Computed values

Within LAK on r2SCAN geometries, an O atom (bonded to 3 Ga at 1.84 to 2.06 Å) in amorphous InGaZnO4 of low density (5.53 g/cm³) (defect-free, quenched sample 5) (remark: such values missed their lab check; a learned potential made the glass) is found to have a ¹⁷O quadrupole coupling C_Q (eQV_zz/h) of 4.43 MHz. Within optB88-vdW//rev-vdW-DF2, dissociation of adsorbed SiFI into adsorbed SiI and an adsorbed F atom on Si-terminated MnP-type RhSi(011) (axes b < a < c) (remark: not checked against measurements) is found to have a ΔrE for separately adsorbed species of 0.06 eV.